Computed values

ωB97M-V//r2SCAN+rVV10 run on amorphous-phase Al2O3, θ(F) = 7.2 nm⁻², reaction AlH* + 2 F* → Al vacancy + AlHF2(g) at a top Al atom (originally bonded to 2 O and 2 F), in-plane supercell area: 1.11 nm2 (remark: not checked against measurements; one patch of a glass that a learned potential made; the surface is metastable, as it has a lower form) finished: desorption energy (E_des) of the etch product = 2.97 eV